DFT results

We ran LDA on rhombohedral Sb2 Sn1 Te4 in R-3m, no. 166 (+1.2% isotropic strain within the (0001) plane) and found that its computed direct gap Eg,dir is 0.153 eV.

We ran DD-r²SCANH on orthorhombic Al2 Ga1 N4 Y1 in Pmm2, no. 25 (uniaxial strain ∥ [010]: +2.4%) and found that its computed direct gap Eg,dir is 4.115 eV.

When trigonal B1 Cd2 in P-3m1, no. 164 is calculated with RPA@r²SCAN (remark: doubtful: it includes the strain energy of another functional's geometry), the heat of formation is 0.24 eV atom⁻¹.

When cubic ordered Ga0.875Al0.125 in Fm-3m, no. 225 is calculated with r²SCAN, the cell volume per atom is 17.6 Å3/atom.